First-principles data

vanadium nitride (space group #187), dissolved Os, rich limits from the elemental reference phases or the onset of spontaneous vacancy formation, neglecting secondary compound phases by PBEsol on r²SCAN geometries (remark: the same calculation in r2SCAN missed its lab check) => activation energy for V-vacancy-mediated diffusion at equilibrium under V-rich conditions, referenced to the most stable site 7.34 eV, activation energy for V-vacancy-mediated diffusion at equilibrium under N-rich conditions, referenced to the most stable site 4.58 eV